Calculated properties

formula  space group  case  method  remark  result
gas-phase dissociative ionization e⁻ + MoCl2(PMe3)2 → MoCl(PMe3)2 + Cl⁺ + 2 e⁻  -  -  ωB97M-V//ωB97X-D3(BJ)  not checked against measurements; a ground state's spin is unsure  0 K thermochemical limit for the reaction 17.68 eV
short-circuited HfN(111)/wz-GaN(0001)/HfN(111) heterostructure with each electrode terminated by its Hf plane  -  8 cation planes thick, rock-salt HfN strained to fit the film, single domain, planes counted from the interface that the polarization points away from  r2SCAN+rVV10  not checked against measurements; an interface reacted  layer-averaged cation Bader charge (cation layer 7) 1.36 e; layer-averaged cation Bader charge (cation layer 8) 0.24 e
bare Cu(111)  -  ordered monolayer of the alkyne C6H10 (R-C≡CH → RCC* + ½ H2, R = butyl), 4.55 molecules per nm², 1 per cell  optB88-vdW on rev-vdW-DF2 geometries  this kind of calculation missed its lab check; such changes were mostly too negative; noisy by about 0.05 eV  change in work function after coating (Δφ) -1.92 eV
t-phase (P42/nmc) HfO2 with an uncompensated O-vacancy concentration of 1.56% of O sites  -  no external stress, supercell composition Hf32O63  HSE  not checked against measurements  calculated energy band gap (counting any defect levels) 2.6 eV
gaseous V(O)H3  -  name: trihydridooxovanadium  ωB97M-V without VV10//ωB97X-D3(BJ)  not checked against measurements  mean static electronic polarisability 6.48 Å^3
gas-phase reaction CH3CH2OH + Si(NH2)(OSiH3)3 → NH3 + Si(OSiH3)3(OCH2CH3)  -  second reactant: a molecular model of an amino group on oxide; surface modeled: silicon oxynitride  PW6B95-D3(BJ)//ωB97X-D3(BJ)  not checked against measurements  heat of reaction ΔH at 298 K -50.8 kJ mol⁻¹
hcp Os  -  -  PBEsol + Boltzmann transport  -  ρ_ph along the a axis at 295 K 7.81 μΩ cm; ρ_c(295 K), phonon-limited 5.31 μΩ cm; direction-averaged phonon-limited resistivity at 295 K 6.75 μΩ cm
Ni2GeP  Pbcm  crystal structure from r²SCAN, lattice constants ordered c < b < a  LAK + Boltzmann transport with a constant relaxation time  the same calculation in r2SCAN missed its lab check on Hall coefficients for a constant mean free path  ordinary Hall coefficient for B ∥ a and ω_cτ ≪ 1 at 295 K (R_H < 0 for electrons) 0.823 ×10⁻¹⁰ m³/C; low-field Hall coefficient R_0 for H ∥ b at T = 295 K 0.167 ×10⁻¹⁰ m³/C; low-field ordinary Hall coefficient R_H at 295 K for B ∥ c -1.30 ×10⁻¹⁰ m³/C; direction-averaged initial slope dρ_H/dB of the ordinary Hall resistivity at 295 K (negative if electron-like) -0.104 ×10⁻¹⁰ m³/C
silicon adatom on the rhodium/silicon-terminated (100) face of B20-type RhSi  -  lowest-energy termination, no surface reconstruction  r²SCAN  not checked against measurements  Vineyard attempt frequency (along the faster of two perpendicular surface axes) 8.1 THz; magnitude of the saddle's imaginary frequency (along the faster of two perpendicular surface axes) 3.0 THz
gaseous RuH2(CO)3  -  name: tricarbonyldihydridoruthenium  ωB97X-D3(BJ)  -  shortest Ru–H bond length (central atom to ligand) 1.540 Å; longest Ru–H distance from the central atom to a ligand 1.645 Å; shortest Ru–C bond length (central atom to ligand) 1.934 Å; longest Ru–C distance from the central atom to a ligand 1.952 Å; smallest ∠(C–Ru–C) 97 deg; θ_max(C–Ru–C) 160 deg
baddeleyite-type HfO2  -  H–H defect pair (H_i–H_i), N↑ − N↓ equivalent to 1 μB at q = -1 and 0 μB at q = -2, higher-lying local minimum at q = -2  r²SCAN  one charge is never the lowest (negative U); the pair isn't bound at some charges; one vibration describes it poorly; the carrier changes its orbital on the way; the host also self-traps holes; such barriers missed their lab check, and real ones can be far lower  classical hole-capture energy barrier from the crossing of the configuration-coordinate curves, initial charge -2 0.35 eV; Marcus activation energy for hole capture by the defect in charge state -2 0.12 eV
Ta2N  P-31m  diffusion of interstitial H  RPBE on rescaled r2SCAN geometries  not checked against measurements; reaching this path from the most stable site may cost more  activation barrier for 3D migration neglecting zero-point vibrational energy 0.82 eV; E_m for 3D diffusion (incl. r2SCAN ZPE) 0.91 eV
GaAs (F-43m) with Mg on 3.7% of the Ga sites (8.1×10²⁰ cm⁻³)  -  periodic array of neutral dopants, at the undoped r2SCAN lattice, no spin-orbit coupling  HSE06 on r2SCAN geometries  this method missed its lab check  calculated E_g(doped) − E_g(undoped), taken between host-like band edges -0.029 eV
Nd-doped wurtzite GaN with Nd on 4.17% of cation sites  -  zero stress, one Ga46Nd2N48 special quasirandom structure (SQS)  GGA-PBEsol  not checked against measurements  v_L along c at constant D 7.56 km s⁻¹
the reaction CH2CHCH2* + O* → CH2CHCH* + OH* on Ir(111)  -  -  optB88-vdW//rev-vdW-DF2  not checked against measurements  surface reaction energy ΔE, each adsorbate in its own cell 0.23 eV
4H-SiC  -  S–vacancy defect pair (S_Si–V_Si), minimum-energy geometry along the jump path  r²SCAN  a rival form or path lies close; not checked against measurements  trace of the relaxation volume tensor for q = -2, E_F at the VBM -0.9 Å^3; relaxation volume in charge state -2 with the Fermi level at the conduction band minimum -1.7 Å^3
gaseous Zr(MeCp)Me(OMe)⁺  -  singlet, cation of: methoxo(methyl)(methylcyclopentadienyl)zirconium  ωB97X-D3(BJ)  -  charge on the Zr atom from Hirshfeld population analysis (HPA) 0.92 e; Hirshfeld charge on the MeCp ligand 0.26 e; sum of Hirshfeld atomic charges over the CH3 ligand -0.11 e; Hirshfeld (stockholder) charge of coordinated methoxide -0.07 e
Ti(NH2)Br4*-to-Ti(HBr)(NH)Br3* step over the N/Ti-terminated TiN(100) facet  -  -  harmonic transition-state theory on r2SCAN+rVV10//rev-vdW-DF2  the same calculation in rev-vdW-DF2 missed its lab check on barriers  decadic logarithm of the forward rate coefficient in s⁻¹ at 200 °C -0.2; decadic logarithm of the forward rate coefficient in s⁻¹ at 300 °C 2.3; decadic logarithm of the forward rate coefficient in s⁻¹ at 400 °C 4.0; log10 of the reverse rate coefficient in s⁻¹ at 300 °C 11.6
an extra La atom in amorphous sp²-bonded BN  -  charge +3, mean over cells' lowest sites  r²SCAN  the glass is a bond-switching model  Bader charge of La 2.11 e; net spin magnetization 0 μB
gaseous WSF⁻  -  anion of: fluorosulfidotungsten  ωB97M-V//ωB97X-D3(BJ)  a ground state's spin is unsure  ground-state spin multiplicity (2S + 1) 3
4H-SrZrO3  -  fully relaxed, space group P31c  r2SCAN+rVV10  not checked against measurements; the 4H hexagonal cell's phonons weren't tested  smallest unit-cell parameter 5.882 Å; length of the second-longest cell vector 5.882 Å; maximum cell edge length, max(a, b, c) 10.087 Å; V/Z 75.55 Å^3; maximum atomic offset with respect to the ideal structure 0.99 Å
wurtzite GaN with In on 25% of the cation sites  -  stress-free, one quasi-random Ga36In12N48 cell  r²SCAN  not checked against measurements  kt² 2.2 %
InGaZnO4 with an amorphous structure  -  Ga atom (neighbours O at 1.89, 1.89, 1.92 and 2.01 Å; H at 1.75 Å; nearest metal Ga at 2.95 Å; 1.75 Å from the defect) at interstitial H (charge -1; as H on metal; nearest metals Ga at 1.8 Å, In at 2.0 Å, Zn at 2.3 Å, Ga at 2.9 Å and In at 3.2 Å)  HSE06 ΔSCF on r2SCAN geometries  not checked against measurements; a learned potential made the glass; usually not the lowest form at this charge; includes a lasting rearrangement of the glass; without the cell's charged background, about 0.2 eV higher per unit of positive charge  Ga 2p chemical shift in binding energy, referenced to the average of all Ga sites in the defect-free film -0.16 eV
MoBr* → Mo* + Br* on Si-terminated tetragonal MoSi2(112)  -  -  rev-vdW-DF2  -  r(Mo···Br) of the scissile bond in the transition structure 3.28 Å; modulus of the imaginary harmonic frequency of the transition structure on a rigid slab 48 1/cm; q_Bader(ads) at the TS -0.37 e; ΔZPE‡ (forward) -0.01 eV
gaseous SnCl2(SMe2)⁺  -  doublet, cation of: dichloro(dimethyl sulfide)tin  ωB97X-D3(BJ)  -  shortest Sn–Cl bond length (central atom to ligand) 2.284 Å; longest Sn–Cl distance from the central atom to a ligand 2.294 Å; Sn-S internuclear distance 2.542 Å; Cl–Sn–Cl valence angle 111 deg; minimum bond angle θ(Cl–Sn–S) 99 deg; maximum Cl-Sn-S angle 100 deg
gaseous 1,1-dimethylhydrazine (Me2NNH2)  -  N atom (bonded to N and 2 C), isolated molecule  HSE06 ΔSCF on r2SCAN+rVV10 geometries  -  N 1s photoelectron peak position on a vacuum-referenced binding-energy scale calibrated with one experimental line 405.63 eV; ΔBE(N 1s) vs. gas-phase NH3 (reference N bonded to 3 H) 0.11 eV
CHOH(a) → COH(a) + H(a) on the (110) face of CsCl-prototype RuSi terminated by both Ru and Si  -  -  RPBE//rev-vdW-DF2  not checked against measurements  surface reaction energy ΔE, each adsorbate in its own cell 0.39 eV
single Ru adatom on bare rutile TiO2(110)  -  unreacted with the surface  HSE06+D3(BJ)//r2SCAN+rVV10  the same calculation in r2SCAN+rVV10 missed its lab check; depends on the slab's thickness  E_bind vs. free atom (> 0 if bound) 2.32 eV
dissociation of adsorbed cyclo[C(CH2CH3)CH2CH2CH2CH2] into cyclo[C(CH2CH3)CH2CH2CH2CH]* and H* on Al/Co-terminated CoAl(110)  -  -  rev-vdW-DF2  this method missed its lab check; no saddle, as the path falls straight to the products  activation energy along the proposed path, from the adsorbed reactant 0.01 eV
O-vacancy defect in an a-In-Zn-O film composition of In:Zn = 1:2 (atomic)  -  model 6 (156 atoms/cell)  DD-PBE0 + transition-state theory with r2SCAN prefactors  a learned potential made the glass; not checked against measurements; the highest saddle's energy is only estimated  E_a(D) of the defect (q = +2, 100–400 °C) 1.25 eV; lg(D_0 / cm² s⁻¹), charge state +2, Arrhenius fit over 100–400 °C -0.8
In-Zn-O in the amorphous phase (In:Zn at. ratio 2:1)  -  O atom (bonded to 2 In and 2 Zn; 3.46 Å from the defect) at interstitial H (charge +1; as a hydroxyl; nearest metals In at 2.6 Å, In at 2.6 Å, Zn at 2.7 Å, Zn at 2.8 Å and Zn at 3.0 Å)  LAK on r2SCAN geometries  such values missed their lab check; a learned potential made the glass; includes a lasting rearrangement of the glass; the sign means little, as η is near 1  ¹⁷O C_Q 1.79 MHz
Ti-substituted Pca2₁ ZrO2, 6.25% of cation sites  -  (111) thin film, +1% epitaxial strain, one Zr30Ti2O64 SQS supercell, lowest unconstrained path found for ferroelectric switching of 32 f.u.  HSE06 on r2SCAN+rVV10 geometries  not checked against measurements  ferroelectric switching barrier 21.6 meV per formula unit